With transition-state theory on r2SCAN+rVV10, we obtain for the reaction [I]* + HfCp(NMe2)3 → NMe2* + [I]Hf(C5H5)(NMe2)2 (HfCp(NMe2)3 = (cyclopentadienyl)tris(dimethylamido)hafnium) at a full inhibitor layer of iodoethane (bound by EtI → C2H4* + I* + ½ H2; 2.5 per nm²) on bare Ru(0001) (1.57 nm² cell, gas at 10 Pa) (remark: not checked against measurements; from a constrained structure, not a true saddle; the final products' energy is unknown; with estimated vibrations) a base-10 logarithm of the per-site net rate in s⁻¹ at 150 °C, assuming no competing reactions of -23.6, a base-10 logarithm of the per-site net rate in s⁻¹ at 250 °C, assuming no competing reactions of -20.4 and a base-10 logarithm of the per-site net rate in s⁻¹ at 350 °C, assuming no competing reactions of -18.2.

With transition-state theory on ωB97M-V//r2SCAN+rVV10, we obtain for the reaction [C6H5N]H* + Ru(EtCp)2 → [C6H5N]Ru(EtCp)* + EtCpH (Ru(EtCp)2 = bis(ethylcyclopentadienyl)ruthenium) at a full inhibitor layer of aniline (bound by aniline + OH* → C6H6N* + H2O; 4.2 per nm²), less one molecule per cell, on amorphous HfO2 with 6.7 OH per nm² (1.19 nm² cell, gas at 10 Pa) (remark: not checked against measurements; one patch of a glass that a learned potential made; with estimated vibrations) a base-10 logarithm of the per-site net rate in s⁻¹ at 150 °C, assuming no competing reactions of -28.9, a base-10 logarithm of the per-site net rate in s⁻¹ at 250 °C, assuming no competing reactions of -23.7 and a base-10 logarithm of the per-site net rate in s⁻¹ at 350 °C, assuming no competing reactions of -20.2.